{"formula": "Cu2PtNiAl4", "sg": "P4/mmm", "xc": "HSE", "density of states N(E) averaged over approximately EF ± 0.4 eV [states/eV per atom]": 0.188}
{"formula": "NaCl-type yttrium monotelluride", "xc": "SOGGA11", "remark": "without LO-TO splitting", "top zone-centre optical mode [cm^-1]": 171}
{"formula": "Zr6CuAuAl4", "sg": "I4/mmm", "xc": "HSEsol", "density of states N(E) averaged over approximately EF ± 0.4 eV [states/eV per atom]": 0.565}
{"formula": "ordered Mg0.25Cd0.75O", "sg": "Cmmm", "case": "ordered Immm structure", "xc": "r2SCAN+D4", "theoretical VBM–CBM gap [eV]": 0.53}
{"formula": "ScCr4C4", "sg": "I4/m", "case": "at 6 GPa", "xc": "GGA-PBEsol", "density of states N(E) averaged over approximately EF ± 0.2 eV [states/eV per atom]": 0.744}
{"formula": "NbW2Ge2Si4", "sg": "Fmm2", "case": "-2.25% axial strain in the [010] direction", "xc": "PBEsol+DMFT", "largest local d moment surviving at long times in the paramagnet [μB]": 0.055, "largest instantaneous d-shell magnetic moment [μB]": 1.698, "quasiparticle mass renormalisation": 1.031}
{"formula": "Hf4Ru5Zn", "sg": "P4/mmm", "xc": "r²SCAN", "enthalpy of formation [eV per atom]": -0.71}
{"formula": "Y3CoAl3Si2", "sg": "P-62m", "xc": "SevenNet-0 (machine-learned potential)", "lowest q = 0 optical phonon frequency ν_opt (minus sign if imaginary) [cm^-1]": 88.74}
{"formula": "C8H9NSe", "sg": "P-1", "case": "-0.75% biaxial strain in the (001) plane", "xc": "rVV10", "E_strain [meV per atom]": 0.033, "average in-plane stress (tensile positive) [GPa]": -0.054}
{"formula": "LiSmS2", "sg": "Fd-3m", "xc": "GGA-PBEsol", "total magnetic moment per atom [μB/atom]": 1.25}
{"formula": "Pd3Ni13", "sg": "P-6m2", "case": "at p = 5 GPa", "xc": "GGA-PBEsol", "(V − V0)/V0 [%]": -2.133}
{"formula": "ZnSc2HfO6", "sg": "P-6m2", "xc": "SevenNet-l3i5 (machine-learned potential)", "average volume per atom [A^3/atom]": 12.4}
{"formula": "Mg2CdSn2S5", "sg": "R3m", "xc": "r²SCAN", "volumetric mass density [g cm⁻³]": 4.431, "average distance from each atom to its closest neighbor [Å]": 2.731, "a [Å]": 3.873, "unit cell dimension c [Å]": 48.36, "average distance from the Mg site to its 6 nearest neighbors [Å]": 2.661}
{"formula": "K5AgO2Po", "sg": "P4/mmm", "xc": "PET-MAD-S 1.6 (machine-learned potential)", "polycrystalline shear modulus in the Voigt-Reuss-Hill approximation [GPa]": 10.55, "modulus of elasticity (Hill average) [GPa]": 27.52, "elastic modulus C11 [GPa]": 43.83, "elastic modulus C12 [GPa]": 9.85, "elastic modulus C13 [GPa]": 14.04, "elastic modulus C33 [GPa]": 48.51}
{"formula": "C15H7Cl2N4O2", "sg": "P21/c", "case": "at p = 2 GPa", "xc": "HSE12s", "theoretical VBM–CBM gap [eV]": 0.48}
{"formula": "Sn2Ge5Te7", "sg": "R-3m", "case": "+1% axial strain in the [0001] direction", "xc": "SG4", "remark": "doubtful: the gap is so narrow that the bands may be crossed or inverted", "theoretical lowest direct band-gap energy E_dir [eV]": 0.184}
{"formula": "AlPbSb", "sg": "P-3m1", "xc": "HSE", "density of states N(E) averaged over approximately EF ± 0.2 eV [states/eV per atom]": 0.130}
{"formula": "Ti6Zn2C", "sg": "Fm-3m", "xc": "r²SCAN", "enthalpy of formation [eV per atom]": -0.32}
{"formula": "Mn4Fe2PbSn", "sg": "P-4m2", "xc": "r²SCAN", "remark": "not the ground state", "density of states N(E) averaged over approximately EF ± 0.2 eV [states/eV per atom]": 0.633, "spin polarization around the Fermi energy [%]": -33.56, "maximum site-projected spin moment [μB]": 3.454}
{"formula": "B2S2O9", "sg": "C2", "case": "at p = 6 GPa", "xc": "DD-RSH-CAM", "theoretical VBM–CBM gap [eV]": 12.38}
{"formula": "MoCo2Al3", "sg": "P4/mmm", "xc": "GGA-PBEsol", "enthalpy of formation [eV per atom]": -0.43}
{"formula": "Cu2GeSe2Te", "sg": "Imm2", "xc": "PET-OMat-S (machine-learned potential)", "lowest q = 0 optical phonon frequency ν_opt (minus sign if imaginary) [cm^-1]": 51.23}
{"formula": "CsCaP", "sg": "P4/nmm", "xc": "GGA-PBEsol", "Debye temperature derived from elastic moduli [K]": 199.4}
{"formula": "TiSn3S7Se", "sg": "R3m", "case": "-2% axial strain in the [0001] direction", "xc": "HSE", "conduction-band effective mass [m_0]": 0.49}